Calculated properties

According to r2SCAN and r2SCAN+rVV10, InSbS (space group Cm) has a low-frequency dielectric constant of 16.